1. TaMo2CrN2 in P4mm, No. 99: r2SCAN density of states within about 0.4 eV of the Fermi level 0.376 states/eV per atom, spin polarisation near the Fermi level 17.57 %, largest spin moment on one atom 2.413 μB
2. AgCu6 in R-3, No. 148, zinc-for-silver substitution (ZnAg), site fraction 1/4: WC density of states within about 0.4 eV of the Fermi level 0.285 states/eV per atom